* N/NiAl(110) with 4.3 N atoms nm⁻² adsorbed on the originally clean surface, 0.92 nm² cell: rev-vdW-DF2//r2SCAN+rVV10 (remark: a rebuilt layer, which a real surface needn't reach; r2SCAN+rVV10 missed its lab check on level shifts) ΔWF vs. unmodified surface -0.33 eV